First-principles data

According to DFT-r2SCAN, the (10-11) surface of Zr3Ru4In (R-3m) (ending in half a plane of In over Ru) has a tensile surface stress τ averaged over in-plane directions of 2.1 N/m.
According to DFT-r2SCAN, the (100) surface plane of tetragonal Zr21S8 (I4/m) (top layer Zr, then S) has a tensile surface stress τ averaged over in-plane directions of 0.6 N/m.
According to DFT-r2SCAN, the (0001) surface of GdAl3 (R-3m) (ending in Gd over 3 Al) has a tensile surface stress τ averaged over in-plane directions of 1.8 N/m.
According to DFT-r2SCAN, the (100) surface plane of cubic SnTa6Sb (Pm-3) (top layer a half layer of Ta2Sb, then Ta) has a tensile surface stress τ averaged over in-plane directions of 1.4 N/m.
At the DFT-r2SCAN level, the (101) surface plane of tetragonal RuSrBa2O6 (I4/m) (top layer a half layer of Sr, then O) shows a tensile surface stress τ averaged over in-plane directions of 1.2 N/m.
At the DFT-r2SCAN level, the (001) surface plane of tetragonal IrMoTa6 (I4/mmm) (top layer a half layer of MoIr, then 2 Ta) shows a tensile surface stress τ averaged over in-plane directions of 1.6 N/m.
According to r2SCAN+rVV10, the (001) surface of KSn2Br5 (I4/mcm) (ending in half a plane of K over 2 Br) has a tensile surface stress τ averaged over in-plane directions of -0.1 N/m.
At the DFT-r2SCAN level, the (110) surface plane of tetragonal InPd2Th2 (P4/mbm) (top layer a half layer of In, then Th) shows a tensile surface stress τ averaged over in-plane directions of 1.1 N/m.
At the DFT-r2SCAN level, the (111) surface plane of B2 CdY (top layer a half layer of Cd, then Y) shows a tensile surface stress τ averaged over in-plane directions of 1.1 N/m.
At the DFT-r2SCAN level, the (110) surface plane of cubic Ru2Gd2O7 (Fd-3m) (top layer a half layer of O, then a half layer of GdRu, a half layer of O and GdRuO3) shows a tensile surface stress τ averaged over in-plane directions of 0.9 N/m.
According to DFT-r2SCAN, the (001) surface plane of tetragonal Ti2Sr3O5F4 (I4/mmm) (top layer a half layer of F, then Sr) has a tensile surface stress τ averaged over in-plane directions of -0.3 N/m.
According to DFT-r2SCAN, the (001) surface plane of monoclinic RuLaSi2 (P21/m) (top layer Si, then La) has a tensile surface stress τ averaged over in-plane directions of -0.1 N/m.